compound  symmetry  system  functional  remark  result
tetragonal YZn2Ga2  P4/nmm, No. 129  neutral Ga vacancy (4-fold site), 30-atom cell  PBEsol  -  electronic density of states near the Fermi level (within about 0.4 eV) 0.319 states/eV per atom
rhombohedral CrZrCN  R3m, No. 160  neutral Zr vacancy, 28-atom cell  PBEsol  not the ground state  electronic density of states near the Fermi level (within about 0.4 eV) 0.432 states/eV per atom; spin polarization near the Fermi level 25.61 %; total magnetization of the cell 5.107 μ_B; maximum atom-resolved spin moment 2.088 μ_B
C15 TiCo2  Fd-3m  Cr substituting for Co, 25% Cr  PBEsol  -  electronic density of states near the Fermi level (within about 0.4 eV) 1.201 states/eV per atom
orthorhombic Sr4Zn3Ga  Pmm2, No. 25  neutral Zn vacancy (site 3 of 3), 32-atom cell  BEEF-vdW  -  electronic density of states near the Fermi level (within about 0.4 eV) 0.836 states/eV per atom
Co4Cu  P-6m2  Au substituting for Cu, 16.7% Au  r2SCAN  -  electronic density of states near the Fermi level (within about 0.4 eV) 0.786 states/eV per atom; spin polarization near the Fermi level -66.47 %; total magnetization of the cell 43.41 μ_B; maximum atom-resolved spin moment 1.928 μ_B
orthorhombic TiV2C2  Immm, No. 71  -  r2SCAN  -  electronic density of states near the Fermi level (within about 0.4 eV) 0.417 states/eV per atom
trigonal Y2HfN3  P-3m1, No. 164  Zr atom occupying a Hf lattice site, 1 in 4  vdW-DF-cx  -  electronic density of states near the Fermi level (within about 0.4 eV) 0.189 states/eV per atom
Mn7FeAl8  Fd-3m  far pair  HSE06  -  electronic density of states near the Fermi level (within about 0.4 eV) 0.348 states/eV per atom; spin polarization near the Fermi level -44.50 %; total magnetization of the cell 51.2 μ_B; maximum atom-resolved spin moment 3.459 μ_B
hcp Al  -  -  r²SCAN-L  -  electronic density of states near the Fermi level (within about 0.4 eV) 0.400 states/eV per atom
TaIrCoAl  P4mm  Hf substituting for Ta, 1 in 8  optB88-vdW  -  electronic density of states near the Fermi level (within about 0.4 eV) 0.641 states/eV per atom
FeRhS4  P21/c  neutral S-on-Rh antisite, 24-atom cell  PBEsol  -  electronic density of states near the Fermi level (within about 0.4 eV) 0.600 states/eV per atom
monoclinic TiNi3Si4  Pm, No. 6  neutral Si vacancy (site 2 of 4), 32-atom cell  r2SCAN  -  electronic density of states near the Fermi level (within about 0.4 eV) 0.517 states/eV per atom